InBSb₂ (P3m1, trigonal) by DFT-PBE -> density of states within about 0.2 eV of the Fermi level 0.238 states/eV per atom, mean Fermi velocity 4.912 10⁵ m/s
OsSi (P6₃/mmc, hexagonal), initial structure: wurtzite by DFT-PBEsol (remark: doubtful) -> density of states within about 0.2 eV of the Fermi level 0.434 states/eV per atom
Ta₂SiGe (Pmmm, orthorhombic), 3 GPa by DFT-PBE -> density of states within about 0.2 eV of the Fermi level 0.422 states/eV per atom, mean Fermi velocity 7.849 10⁵ m/s
AgCuPdSn (Pm) by WC -> density of states within about 0.2 eV of the Fermi level 0.366 states/eV per atom
VPtSi (F4̄3m, cubic) by DFT-PBEsol -> density of states within about 0.2 eV of the Fermi level 0.797 states/eV per atom, mean Fermi velocity 1.729 10⁵ m/s, spin polarisation near the Fermi level 94.57 %, shear modulus (Hill average) 51.29 GPa, Young's modulus (Hill average) 141.1 GPa, elastic constant C11 228.5 GPa
In₃Au (Fm3̄m, cubic) by MS2 -> density of states within about 0.2 eV of the Fermi level 0.395 states/eV per atom
Pt₅TlSi (P4/mmm, tetragonal), (001) biaxial strain, ε = +1.5% by AM05 -> density of states within about 0.2 eV of the Fermi level 0.529 states/eV per atom
damiaoite (PtIn₂) by LDA (VWN) -> density of states within about 0.2 eV of the Fermi level 0.380 states/eV per atom, mean Fermi velocity 11.34 10⁵ m/s
Y₂RhZn (P4/mmm, tetragonal), (001) biaxial strain, ε = +1.5% by DFT-r2SCAN (remark: doubtful) -> density of states within about 0.2 eV of the Fermi level 0.671 states/eV per atom, mean Fermi velocity 4.887 10⁵ m/s
HfZrTiN₃ (P3m1, trigonal), +2% strain applied along the [0001] axis by DFT (LDA) -> density of states within about 0.2 eV of the Fermi level 0.343 states/eV per atom
SnMoTe4 (P-6m2) by DFT (LDA) -> density of states within about 0.2 eV of the Fermi level 0.381 states/eV per atom
KLaRu₂O₆ (I4̄2m, tetragonal), (001) biaxial strain, ε = -1.5% by DFT-PBEsol -> density of states within about 0.2 eV of the Fermi level 0.589 states/eV per atom, spin polarisation near the Fermi level -10.95 %, largest spin moment on one atom 1.017 μB, energy relative to the unstrained cell 5.087 meV/atom, mean in-plane stress, positive in tension -4.559 GPa